DFT results

## silanol-terminated SiO2 (α-cristobalite, (101) face) with 4.9 single ≡Si–OH sites per nm², surface O atom (bonded to Si, and to Ge of the adsorbate; 0.1 Å below the adsorbate-free surface's top heavy atom) beside the adsorbed product of the step Ge-O-H* + Hf(NMe2)4 → Ge-O-Hf(NMe2)3* + HNMe2 (earlier: GeCl4 binds at O-H and loses Cl as HCl, then H2O replaces the grafted group's Cl with OH, releasing HCl (three times)), adsorbate coverage of 0.61 per nm²
HSE06 ΔSCF on r²SCAN+rVV10 geometries results
remark: its lab check passed, but had no case like this; the product may have lower forms
O 1s core-electron binding energy (CEBE) from the adsorbate-free substrate's vacuum level on a scale anchored to one measured line: 537.36 eV
O 1s BE shift from the substrate signal: -0.59 eV